Computed values

Formula	Space group	System	Method	Remark	Mean electron effective mass [electron masses]	lab value
ordered AlTe0.25Se0.5S0.25	P3m1, #156	-	PBE+D4	-	0.45	-
Ge3Cl8	P21/c	-0.8% uniaxial strain along [010]	LDA	doubtful	1.59	-
cubic barium titanium oxide	-	-	MS2	-	0.62	BaTiO3 (phase not stated): electron mass = 10 m_e (smallest effective mass, slightly oxygen-deficient)
ordered Ba0.5Sr0.5TiO3	Fm-3m, #225	under biaxial strain of +1.5% in the (001) plane	PBEsol	-	0.57	-
Ga4PAs3	Pc	-	PBEsol	-	0.05	GaP0.25As0.75 (alloy, F-43m): electron mass = 0.15 m_e (5.7e+18 carriers per cm³, 300 K, n-type, reflectivity and Faraday rotation)
Rb12IClBr10	C2/m, #12	at 1.5 GPa	r2SCAN	-	0.32	-
elpasolite Cs2NaBiBr6	-	-	SCAN	-	0.45	-
Rh2O3(III)-type indium sesquioxide	-	-	PBE	-	0.13	In2O3 (cubic, Ia-3): electron mass = 0.3 m_e
ordered In0.75Al0.25P0.75As0.25	P3m1, #156	ε_[0001] = -0.75%, uniaxial	r2SCAN	-	0.11	-
SiO2	Ima2	+0.8% biaxial strain in the (001) plane	PBE	-	1.14	SiO2 (amorphous): electron mass = 0.5 m_e (film, tunnelling effective mass, thermally grown thin oxide, Fowler-Nordheim tunnelling)
MgPb5Se3Te3	P3m1, #156	-	PBEsol	-	0.38	-
HfSi2O6	C2, #5	in the unit cell of TiSi2O6	PBE	-	0.53	-